Relaxed structures from a DFT study of these cases:
- C on O's site with added H near the interface of amorphous HfO2 on amorphous InGaZnO4
- C on O's site near the interface of amorphous HfO2 on amorphous InGaZnO4

They can include metastable forms and reference structures, such as a clean host or a free molecule. Learned potentials proposed many of the starting structures, and made any amorphous part.

A periodic cell (CGa20HHf40In20O159Zn20, charge +4, net moment 1 μB), relaxed in r2SCAN:
261
Lattice="11 0 0 0 11 0 0 0 26.3517" pbc="T T T"
O 7.857 1.091 0.079
O 6.032 8.474 0.13
In 1.712 9.366 0.188
O 5.179 0.118 0.484
O 4.437 5.705 0.496
Ga 0.892 4.418 0.651
O 3.408 8.312 0.695
In 9.533 2.222 0.823
Zn 5.216 2.044 0.914
O 10.41 5.701 0.884
O 0.176 8.049 1.135
O 7.213 5.591 1.613
Zn 6.987 7.659 1.621
O 7.665 9.822 1.567
In 4.774 9.633 1.838
In 1.892 1.07 1.884
O 1.826 5.444 1.95
In 9.713 9.631 1.873
O 0.752 10.339 1.862
Zn 7.256 0.677 2.017
O 0.805 2.908 1.966
O 3.658 2.182 2.151
Ga 9.011 5.61 2.162
In 3.617 6.67 2.169
O 6.524 2.528 2.356
Zn 5.995 4.356 2.407
O 8.773 7.528 2.409
O 9.225 3.774 2.527
Ga 0.629 6.826 2.454
O 9.213 1.022 2.715
Zn 2.871 3.825 2.721
O 5.327 7.823 2.808
O 3.198 10.484 2.985
O 1.962 7.839 3.211
O 4.47 4.888 3.372
O 5.888 10.96 3.38
Ga 1.522 9.627 3.572
Zn 4.317 1.087 3.652
Zn 8.086 2.619 3.671
In 0.069 3.923 3.701
O 10.442 6.001 3.666
O 10.378 9.405 4.019
O 1.219 0.636 4.108
O 1.967 3.982 4.485
In 9.117 7.665 4.523
In 10.216 0.558 4.648
O 7.533 6.071 4.785
In 5.779 7.273 4.75
Ga 6.902 10.426 4.776
O 3.746 6.734 5.012
O 7.293 8.695 4.995
O 9.996 2.844 5.117
O 6.972 3.045 5.216
O 8.277 0.53 5.378
O 3.776 1.885 5.387
In 3.68 4.661 5.386
O 1.906 9.337 5.553
In 2.23 0.512 5.948
Ga 7.135 4.695 5.892
Zn 5.491 2.103 6.112
Ga 2.994 7.924 6.127
O 5.956 0.04 6.285
H 1.542 2.896 6.415
O 9.829 7.561 6.526
O 5.471 5.147 6.562
O 0.278 0.612 6.719
Ga 9.839 3.363 6.821
O 4.782 8.307 6.775
Zn 0.426 8.608 6.793
Ga 7.698 0.834 7.141
C 1.587 3.554 7.286
O 2.597 4.386 7.349
O 8.545 4.753 7.3
O 1.861 7.37 7.449
Ga 4.95 10.018 7.436
O 0.386 4.128 7.616
O 3.231 10.677 7.648
O 6.436 2.108 7.821
Ga 9.003 6.567 7.789
Zn 5.459 6.697 7.75
O 9.082 2.097 7.88
O 8.544 10.46 8.054
Zn 1.385 5.851 8.456
O 7.362 7.131 8.486
In 10.378 0.375 8.554
O 0.531 9.438 8.693
O 5.829 10.315 8.98
Zn 1.966 2.294 9.089
In 7.697 3.313 9.097
Ga 2.33 9.961 9.123
O 10.327 6.564 9.218
In 7.562 9.122 9.258
Zn 5.432 1.301 9.39
O 3.892 2.705 9.426
O 4.542 6.273 9.363
Ga 4.233 4.459 9.905
O 3.568 8.866 9.935
O 1.861 0.482 10.01
Ga 10.886 8.312 10.053
O 6.173 4.426 10.226
O 2.302 5.446 10.157
O 9.992 0.911 10.48
O 7.019 1.865 10.455
O 9.105 3.878 10.524
Ga 3.115 7.152 10.614
O 9.258 8.95 10.569
Ga 9.672 5.604 10.747
In 6.338 6.526 10.75
O 1.391 2.768 10.903
O 6.411 8.643 10.957
O 4.786 0.545 11.077
O 1.353 7.91 11.068
Ga 4.862 9.723 11.069
In 8.241 0.563 11.458
In 3.257 1.789 11.497
O 8.271 6.439 11.53
Zn 0.581 0.547 11.578
Ga 1.677 4.404 11.688
O 3.675 4.002 11.816
Zn 6.663 3.217 11.905
O 10.981 5.161 11.928
O 4.486 6.734 11.904
In 9.8 3.17 12.468
O 0.162 9.874 12.539
In 8.707 8.41 12.615
O 4.285 9.402 12.791
O 7.931 2.099 12.958
Ga 4.418 5.25 12.971
Ga 1.053 8.294 12.998
O 7.896 10.373 13.045
O 10.831 1.555 13.169
O 6.15 4.547 13.186
O 2.602 0.958 13.25
O 2.031 6.656 13.415
O 10.423 7.424 13.415
O 1.379 3.911 13.541
Zn 5.602 8.357 13.606
O 7.232 7.531 13.72
Zn 7.79 5.729 13.805
O 9.417 4.55 13.989
Zn 10.398 10.723 14.039
Hf 0.247 5.667 14.168
Zn 3.301 10.303 14.162
Hf 1.486 2.11 14.493
Hf 7.43 0.912 14.709
O 1.862 8.85 14.693
O 4.207 5.458 14.764
O 5.668 2.23 15.094
Hf 2.991 7.141 15.283
O 4.734 8.185 15.349
O 9.029 10.869 15.379
O 0.715 0.319 15.507
Hf 5.653 4.199 15.463
O 7.349 5.144 15.678
O 6.094 10.785 15.747
O 8.444 2.324 15.759
O 2.926 2.616 15.831
O 1.641 5.654 15.819
O 0.112 2.817 15.865
O 10.19 5.982 15.911
O 3.343 10.72 16.041
Hf 9.191 4.237 16.244
Hf 4.533 1.229 16.555
Hf 10.046 1.173 16.598
Hf 1.309 9.724 16.743
Hf 5.859 9.009 16.84
O 7.534 8.016 16.922
O 2.402 7.855 17.119
O 10.81 8.243 17.122
O 5.379 4.292 17.376
Hf 1.793 3.357 17.486
Hf 0.592 6.397 17.463
O 10.892 4.312 17.655
O 10.503 10.594 17.81
O 5.098 7.395 17.942
O 5.868 1.467 18.035
O 8.31 4.617 17.989
Hf 9.05 8.744 18.143
Hf 6.76 6.098 18.202
O 9.35 1.987 18.299
O 3.48 2.27 18.257
O 2.264 10.253 18.349
O 2.119 5.147 18.547
O 5.094 9.931 18.531
O 7.961 10.388 18.541
O 1.036 1.942 18.588
Hf 3.55 8.491 19.032
Hf 5.214 3.203 19.172
O 8.127 7.191 19.217
Hf 9.84 3.791 19.336
O 10.597 6.115 19.324
Hf 9.68 0.417 19.642
Hf 2.566 0.835 19.681
O 5.868 5.273 19.744
O 1.673 7.766 19.677
Hf 6.321 0.257 19.752
O 9.995 8.931 19.974
O 6.851 2.497 20.155
O 4.564 1.283 20.367
Hf 1.401 5.764 20.384
O 0.524 0.173 20.606
O 8.665 4.798 20.583
O 2.998 9.924 20.612
O 0.455 4.02 20.712
O 4.273 7.597 20.671
O 9.708 2.197 20.754
O 4.151 3.841 20.792
O 8.117 0.175 20.908
Hf 9.277 6.729 20.931
Hf 0.812 9.123 21.037
O 2.275 1.995 21.364
O 5.984 9.946 21.444
Hf 4.682 5.722 21.599
Hf 7.504 3.563 21.717
O 0.188 7.036 21.751
Hf 0.391 2.226 21.863
O 7.895 7.865 21.852
O 2.561 5.933 22.001
Hf 4.116 2.344 22.315
O 6.524 5.232 22.307
Hf 4.186 9.238 22.252
Hf 7.89 9.812 22.394
O 2.092 8.696 22.606
O 10.059 9.579 22.575
O 4.029 0.236 22.834
O 6.15 2.425 22.864
O 8.984 5.734 22.888
O 5.088 7.424 23.105
O 8.693 2.947 23.231
O 4.165 4.304 23.215
O 0.621 0.835 23.461
O 0.413 3.414 23.501
Hf 7.251 6.775 23.541
Hf 1.561 6.968 23.451
O 8.505 0.169 24.016
O 7.247 8.8 24.127
O 3.249 2.128 24.285
Hf 9.727 4.436 24.289
Hf 10.385 10.461 24.357
O 3.939 9.289 24.526
O 6.114 0.33 24.579
Hf 7.29 2.029 24.559
O 0.115 6.046 24.605
O 2.973 6.367 24.747
Hf 4.119 0.265 24.851
O 5.881 5.879 24.877
O 0.606 8.667 24.871
Hf 1.218 2.104 24.992
Hf 4.05 4.386 25.176
O 8.474 6.413 25.29
Hf 4.592 7.468 25.307
O 8.286 3.62 25.608
O 5.594 3.071 25.678
Hf 10.165 7.333 25.832
Hf 7.27 10.057 25.788
O 10.795 0.865 25.934
O 10.773 3.416 25.904
O 9.3 9.304 25.908
O 2.303 3.72 26.015
O 2.385 0.41 26.131
Zn 7.034 4.997 26.128

A periodic cell (CGa20HHf40In20O159Zn20, charge +3), relaxed in r2SCAN:
261
Lattice="11 0 0 0 11 0 0 0 26.3517" pbc="T T T"
O 6.085 8.463 0.048
O 7.87 1.14 0.079
In 1.678 9.425 0.249
O 5.081 0.106 0.54
Ga 0.872 4.431 0.683
O 4.427 5.687 0.676
Zn 5.049 2.042 0.784
O 3.4 8.388 0.806
In 9.572 2.238 0.851
O 10.368 5.764 0.921
O 0.138 8.118 1.117
O 7.657 9.841 1.513
O 7.218 5.728 1.563
Zn 6.964 7.782 1.661
Zn 7.204 0.707 1.902
Zn 5.672 4.627 1.943
O 1.792 5.489 1.938
In 9.677 9.613 1.878
O 0.698 2.906 2.018
O 0.705 10.398 1.952
O 3.564 2.26 2.114
In 4.646 9.79 2.05
In 1.857 1.099 2.167
O 6.302 2.719 2.234
Ga 8.938 5.684 2.276
Ga 0.52 6.812 2.413
In 3.527 6.756 2.37
O 9.185 3.822 2.508
O 8.78 7.633 2.466
O 9.065 1.105 2.749
Zn 2.792 3.908 2.793
O 5.303 7.931 2.836
O 1.781 7.871 3.227
O 5.924 0.18 3.3
O 3.089 10.491 3.314
O 4.445 4.852 3.405
Zn 4.963 2.014 3.515
Zn 7.913 2.767 3.471
O 10.38 6.003 3.675
Ga 1.299 9.599 3.726
In 10.98 3.928 3.811
O 10.28 9.495 4.08
O 1.097 0.655 4.33
O 1.874 4.061 4.529
O 7.644 6.014 4.533
In 10.009 0.637 4.622
In 9.051 7.707 4.606
In 5.754 7.143 4.738
O 3.644 6.739 4.837
Ga 6.699 10.429 4.782
O 6.869 3.039 5.038
O 7.167 8.698 4.999
O 3.95 2.253 5.197
O 9.95 2.762 5.22
In 2.987 0.293 5.38
In 3.649 4.61 5.481
O 8.095 0.389 5.593
O 1.893 9.318 5.629
Ga 7.176 4.687 5.701
O 5.209 10.934 5.822
Zn 5.586 2 6.125
Ga 2.975 7.831 6.104
O 5.602 5.456 6.254
H 1.631 2.478 6.395
O 9.787 7.509 6.558
O 4.75 8.235 6.739
Ga 9.81 3.384 6.924
Zn 0.441 8.415 6.9
O 0.502 1.025 7.14
O 8.28 4.585 7.245
C 1.308 1.972 7.33
Ga 7.853 0.63 7.437
O 1.877 7.167 7.387
Ga 4.954 9.937 7.369
O 3.233 4.416 7.531
O 10.786 4.789 7.546
O 3.3 10.722 7.65
Zn 5.705 6.762 7.694
O 6.495 1.968 7.761
Ga 9.34 6.195 7.77
O 9.166 2.045 8.042
Zn 1.582 5.357 8.009
O 9.002 10.353 8.134
O 6.428 10.393 8.325
O 7.545 6.978 8.473
O 0.613 9.315 8.673
In 10.554 0.342 9.037
In 7.646 3.314 9.042
Zn 2.026 2.309 9.121
In 7.827 8.947 9.143
Ga 2.378 9.977 9.091
Ga 4.149 4.508 9.204
O 4.583 6.396 9.19
Zn 5.389 1.259 9.275
O 10.216 6.62 9.415
O 3.931 2.648 9.538
O 1.56 0.376 9.932
O 3.595 8.844 9.881
O 6.066 4.434 9.953
O 2.414 5.295 10.056
Ga 10.964 8.23 10.072
O 6.901 1.848 10.432
Ga 3.135 7.049 10.417
In 6.319 6.497 10.598
O 9.382 9.046 10.641
O 4.575 0.309 10.735
O 8.821 3.931 10.698
O 6.423 8.676 10.714
O 9.931 1.127 10.837
Ga 9.617 5.6 10.86
O 1.502 2.639 10.974
O 1.445 7.832 11.072
Ga 4.834 9.552 11.152
In 8.083 0.539 11.48
In 3.499 1.88 11.562
O 8.189 6.475 11.601
Ga 1.765 4.336 11.658
Zn 0.743 0.626 11.772
Zn 6.758 3.349 11.786
O 4.495 6.744 11.77
O 0.02 5.022 11.881
O 3.591 3.92 12.135
In 9.804 3.054 12.444
In 8.745 8.41 12.613
O 0.289 9.864 12.589
Ga 4.451 5.314 12.904
O 4.471 9.449 12.921
O 7.853 2.081 12.968
Ga 1.126 8.232 12.969
O 6.193 4.599 13.112
O 7.744 10.331 13.055
O 2.619 0.93 13.193
O 10.481 7.358 13.323
O 10.827 1.534 13.358
O 2.093 6.616 13.444
O 1.324 3.854 13.602
Zn 7.816 5.739 13.742
O 7.378 7.593 13.879
Zn 5.804 8.525 13.88
O 9.449 4.508 13.963
Hf 0.31 5.608 14.14
Zn 10.421 10.649 14.055
Zn 3.299 10.29 14.184
Hf 1.523 2.087 14.515
Hf 7.404 0.901 14.688
O 4.318 5.538 14.733
O 1.922 8.816 14.705
O 5.657 2.213 15.096
Hf 3.078 7.143 15.304
O 9.004 10.831 15.336
Hf 5.667 4.195 15.426
O 0.7 0.26 15.544
O 4.793 8.235 15.512
O 7.386 5.079 15.63
O 8.467 2.297 15.746
O 1.713 5.642 15.835
O 6.068 10.765 15.751
O 2.961 2.616 15.867
O 10.253 5.931 15.892
O 0.182 2.757 15.953
O 3.269 10.76 16.055
Hf 9.207 4.219 16.199
Hf 10.022 1.133 16.562
Hf 4.538 1.198 16.565
Hf 1.328 9.679 16.732
O 7.577 7.767 16.933
Hf 6.035 9.058 17.023
O 10.829 8.197 17.109
O 2.445 7.827 17.159
O 5.417 4.326 17.36
Hf 0.629 6.357 17.441
Hf 1.788 3.302 17.514
O 10.906 4.292 17.688
O 10.377 10.539 17.788
O 5.912 1.504 18.028
O 8.337 4.58 17.976
O 5.192 7.47 18.079
Hf 9.044 8.645 18.13
Hf 6.806 6.073 18.18
O 9.348 1.911 18.306
O 3.493 2.238 18.282
O 7.577 10.048 18.289
O 2.164 10.22 18.395
O 4.926 10.046 18.511
O 2.135 5.103 18.574
O 1.03 1.902 18.665
Hf 3.558 8.49 19.034
Hf 5.239 3.219 19.169
Hf 9.837 3.709 19.319
O 10.624 6.143 19.34
O 8.163 7.14 19.274
Hf 6.314 0.253 19.686
Hf 9.87 0.37 19.651
Hf 2.614 0.801 19.697
O 1.704 7.743 19.715
O 5.888 5.252 19.759
O 10.024 9.035 19.931
O 6.868 2.507 20.171
O 4.599 1.278 20.387
Hf 1.402 5.741 20.384
O 8.693 4.739 20.58
O 3.029 9.903 20.628
O 8.164 0.06 20.674
O 0.624 0.154 20.673
O 0.436 4.018 20.736
O 4.285 7.593 20.701
O 9.785 2.123 20.761
O 4.167 3.831 20.803
Hf 9.292 6.652 20.959
Hf 0.852 9.088 21.044
O 2.312 1.996 21.364
O 6.01 9.961 21.427
Hf 4.671 5.717 21.586
Hf 7.474 3.597 21.73
O 0.187 7.049 21.778
Hf 0.438 2.223 21.884
O 7.936 7.854 21.854
O 2.555 5.921 22.022
Hf 4.128 2.328 22.33
O 6.497 5.258 22.333
Hf 4.218 9.227 22.26
Hf 7.931 9.818 22.313
O 2.12 8.681 22.62
O 10.077 9.612 22.551
O 4.046 0.218 22.853
O 6.152 2.425 22.87
O 8.946 5.697 22.891
O 5.093 7.437 23.138
O 8.699 2.932 23.196
O 4.149 4.293 23.228
O 0.646 0.843 23.495
O 0.435 3.41 23.523
Hf 7.199 6.825 23.54
Hf 1.581 6.966 23.473
O 8.482 0.194 23.965
O 7.233 8.866 24.042
Hf 9.754 4.407 24.245
O 3.233 2.106 24.296
Hf 10.374 10.479 24.346
Hf 7.285 2.053 24.56
O 0.097 6.055 24.593
O 3.913 9.272 24.555
O 6.078 0.375 24.66
O 2.97 6.364 24.817
Hf 4.079 0.244 24.876
O 5.824 5.893 24.937
O 0.615 8.692 24.882
Hf 1.234 2.09 25.056
Hf 4.043 4.42 25.175
O 8.437 6.537 25.253
Hf 4.567 7.512 25.405
O 8.279 3.67 25.549
O 5.569 3.092 25.638
Hf 7.271 10.045 25.74
Hf 10.162 7.358 25.813
O 10.758 0.867 25.938
O 10.765 3.44 25.922
O 9.286 9.322 25.854
O 2.291 3.741 26.026
Zn 7.169 5.134 26.085
O 2.358 0.429 26.171

A periodic cell (CGa20HHf40In20O159Zn20, charge +1), relaxed in r2SCAN:
261
Lattice="11 0 0 0 11 0 0 0 26.3517" pbc="T T T"
O 7.879 1.07 0.048
O 6.074 8.448 0.095
In 1.728 9.37 0.208
O 5.18 0.107 0.492
O 4.391 5.768 0.459
Ga 0.919 4.381 0.729
O 3.43 8.318 0.706
In 9.518 2.226 0.845
Zn 5.278 2.051 0.931
O 10.449 5.705 0.912
O 0.19 8.073 1.108
O 7.69 9.811 1.522
O 7.222 5.52 1.643
Zn 7.017 7.602 1.599
In 1.943 1.069 1.932
In 4.807 9.609 1.856
In 9.729 9.627 1.879
O 0.763 10.366 1.863
O 0.862 2.902 2.042
O 1.87 5.426 1.987
Zn 7.301 0.638 2.05
O 3.713 2.183 2.154
Ga 9.02 5.589 2.225
In 3.645 6.644 2.248
O 6.638 2.478 2.321
O 8.819 7.527 2.349
Ga 0.638 6.808 2.41
O 9.285 3.745 2.539
O 9.257 0.972 2.677
Zn 6.157 4.28 2.709
O 5.386 7.791 2.78
Zn 2.931 3.791 2.85
O 3.213 10.476 2.978
O 1.94 7.869 3.14
O 4.523 4.867 3.42
O 5.951 10.883 3.384
Zn 4.41 1.046 3.617
Ga 1.508 9.621 3.592
O 10.484 5.995 3.653
Zn 8.192 2.605 3.763
In 0.108 3.922 3.813
O 10.379 9.413 4
O 1.239 0.608 4.17
O 7.711 5.957 4.516
In 9.16 7.631 4.524
In 10.23 0.582 4.606
O 2.012 3.999 4.569
In 5.833 7.158 4.726
O 3.692 6.8 4.846
Ga 6.928 10.361 4.835
O 7.324 8.621 4.964
O 9.962 2.789 5.132
O 6.843 3.171 5.054
O 3.865 1.778 5.313
O 8.311 0.516 5.382
In 3.69 4.772 5.511
O 1.891 9.323 5.547
Ga 7.277 4.749 5.837
In 2.387 0.435 5.946
Zn 5.554 2.071 6.064
Ga 3.046 7.935 6.086
O 5.999 0.021 6.285
O 5.649 5.555 6.255
H 1.671 2.484 6.456
O 9.802 7.561 6.531
O 4.813 8.373 6.646
Zn 0.472 8.426 6.839
O 0.484 0.715 6.939
Ga 10.438 3.182 6.949
Ga 7.841 0.885 7.189
C 1.033 2.126 7.284
O 8.257 4.804 7.402
O 10.911 4.929 7.361
O 1.966 7.274 7.398
O 3.283 4.441 7.521
Ga 5.004 10.009 7.458
O 6.481 2.104 7.748
Ga 9.527 6.153 7.669
Zn 5.611 6.859 7.707
O 3.266 10.607 7.684
O 9.175 2.136 7.904
Zn 1.665 5.441 8.022
O 8.656 10.512 8.126
O 0.507 9.323 8.639
O 7.276 7.176 8.651
In 10.464 0.378 8.814
Zn 1.959 2.229 9.029
In 7.703 3.401 8.968
O 5.91 10.338 8.969
Ga 2.296 9.905 9.134
Ga 4.15 4.494 9.226
O 4.479 6.422 9.188
In 7.63 9.107 9.26
Zn 5.407 1.291 9.376
O 10.14 6.632 9.39
O 3.874 2.624 9.528
O 1.555 0.36 9.914
O 6.027 4.467 9.968
O 2.353 5.315 10.043
Ga 10.86 8.255 10.048
O 3.558 8.89 9.993
O 6.966 1.951 10.373
Ga 3.097 7.072 10.45
In 6.276 6.561 10.555
O 9.301 9.061 10.635
O 9.904 1.07 10.68
O 8.846 3.951 10.674
O 1.415 2.647 10.946
Ga 9.56 5.641 10.853
O 1.358 7.86 11.034
O 6.457 8.701 11.042
O 4.763 0.491 11.101
Ga 4.851 9.67 11.172
In 8.066 0.607 11.435
In 3.379 1.902 11.565
Ga 1.683 4.348 11.611
Zn 0.618 0.646 11.664
Zn 6.701 3.389 11.729
O 8.126 6.442 11.652
O 4.457 6.726 11.778
O 10.975 5.1 11.886
O 3.493 3.942 12.131
In 9.749 3.122 12.456
In 8.589 8.433 12.572
O 0.272 9.924 12.585
Ga 4.406 5.296 12.893
Ga 1.05 8.28 12.942
O 4.308 9.376 12.913
O 7.815 2.137 12.95
O 6.136 4.573 13.138
O 7.8 10.427 13.054
O 2.559 0.974 13.247
O 10.746 1.554 13.304
O 10.395 7.42 13.313
O 2.023 6.679 13.429
O 1.226 3.888 13.598
Zn 7.751 5.771 13.726
Zn 5.662 8.438 13.798
O 7.294 7.623 13.925
O 9.393 4.556 13.973
Zn 10.328 10.676 14.018
Hf 0.25 5.673 14.116
Zn 3.229 10.328 14.162
Hf 1.432 2.115 14.492
Hf 7.359 0.931 14.657
O 4.261 5.558 14.723
O 1.845 8.847 14.728
O 5.601 2.241 15.093
Hf 3.02 7.181 15.283
Hf 5.63 4.224 15.407
O 8.94 10.851 15.35
O 0.629 0.292 15.539
O 4.747 8.244 15.518
O 7.343 5.117 15.643
O 8.407 2.325 15.738
O 6.023 10.803 15.749
O 1.665 5.682 15.812
O 2.877 2.619 15.865
O 10.21 5.967 15.893
O 0.089 2.779 15.951
O 3.227 10.775 16.055
Hf 9.178 4.242 16.185
Hf 9.954 1.146 16.558
Hf 4.496 1.217 16.553
Hf 1.296 9.716 16.715
O 7.55 7.798 16.926
Hf 6 9.077 16.99
O 10.796 8.229 17.105
O 2.409 7.848 17.156
O 5.38 4.338 17.351
Hf 0.599 6.389 17.425
Hf 1.748 3.316 17.508
O 10.88 4.32 17.68
O 10.341 10.566 17.795
O 5.877 1.518 18.025
O 8.312 4.592 17.971
O 5.17 7.492 18.07
Hf 9.014 8.671 18.126
Hf 6.78 6.091 18.154
O 9.305 1.926 18.317
O 3.46 2.261 18.282
O 7.551 10.076 18.288
O 2.137 10.249 18.392
O 4.908 10.06 18.502
O 2.114 5.121 18.552
O 0.991 1.933 18.68
Hf 3.536 8.513 19.026
Hf 5.221 3.238 19.158
Hf 9.813 3.722 19.305
O 10.603 6.169 19.324
O 8.142 7.153 19.26
Hf 6.295 0.266 19.679
Hf 9.845 0.388 19.658
Hf 2.59 0.821 19.7
O 5.861 5.28 19.736
O 1.685 7.766 19.709
O 10.004 9.058 19.923
O 6.848 2.517 20.169
O 4.578 1.286 20.381
Hf 1.389 5.761 20.36
O 8.672 4.748 20.569
O 3.012 9.925 20.626
O 8.146 0.064 20.686
O 0.604 0.178 20.67
O 0.415 4.04 20.722
O 4.269 7.617 20.694
O 9.749 2.148 20.776
O 4.166 3.844 20.798
Hf 9.275 6.656 20.944
Hf 0.829 9.11 21.042
O 2.296 2.023 21.37
O 6.001 9.964 21.437
Hf 4.677 5.738 21.585
Hf 7.484 3.586 21.737
O 0.17 7.057 21.754
Hf 0.418 2.261 21.885
O 7.934 7.854 21.852
O 2.547 5.927 21.984
Hf 4.129 2.348 22.325
O 6.517 5.258 22.303
Hf 4.205 9.236 22.264
Hf 7.915 9.807 22.325
O 10.088 9.604 22.538
O 2.108 8.692 22.609
O 4.037 0.236 22.845
O 6.158 2.426 22.877
O 8.966 5.695 22.887
O 5.108 7.43 23.117
O 8.698 2.959 23.233
O 4.168 4.307 23.219
Hf 1.554 6.968 23.445
O 0.643 0.849 23.468
O 0.414 3.428 23.534
Hf 7.247 6.786 23.566
O 8.514 0.189 23.939
O 7.278 8.825 24.077
O 3.264 2.133 24.297
Hf 9.722 4.442 24.325
Hf 10.389 10.466 24.342
O 3.941 9.289 24.54
O 6.117 0.338 24.587
Hf 7.319 2.015 24.558
O 0.101 6.057 24.594
O 2.968 6.358 24.709
Hf 4.123 0.262 24.869
O 5.895 5.873 24.892
O 0.617 8.675 24.865
Hf 1.222 2.098 25.022
Hf 4.038 4.392 25.184
O 8.484 6.4 25.289
Hf 4.579 7.449 25.349
O 8.292 3.608 25.621
O 5.611 3.105 25.697
Hf 10.166 7.335 25.839
Hf 7.279 10.046 25.772
O 10.777 0.862 25.913
O 10.785 3.411 25.95
O 9.302 9.302 25.854
O 2.304 3.714 26.026
O 2.384 0.426 26.136
Zn 6.955 4.912 26.187
